Simulation summary

OFR2 predicts that Pt3Al (space group Pm-3m) (-3.6% biaxial strain in the (001) plane) has an atomic volume of 14 Å³/atom.
DFT (r2SCAN) gives In2 Ni1 Pd1 (space group Fm-3m) an atomic volume of 16 Å³/atom.
r2SCAN+SOC predicts that Br4 In1 K3 (space group I4/mmm) (+2.4% isotropic strain within the (001) plane) has an atomic volume of 38 Å³/atom.
rVV10 gives Sn2Ge2Se3Te (space group Pm) (+1.5% uniaxial strain along [010]) an atomic volume of 29 Å³/atom.
SevenNet-l3i5 (machine-learned potential) predicts that RhCu2In (space group P4/mmm) has an atomic volume of 15 Å³/atom.
PET-OMat-S (machine-learned potential) predicts that Al4 Ge1 La2 Si1 Zn2 (space group Amm2) has an atomic volume of 20 Å³/atom.
DFT-PBEsol predicts that YNi3Cu2 (space group P6/mmm) (+1.5% biaxial strain in the (0001) plane) has an atomic volume of 14 Å³/atom.
hybrid DFT (HSE06) gives Mo3 Ru1 (space group P4/mmm) an atomic volume of 15 Å³/atom.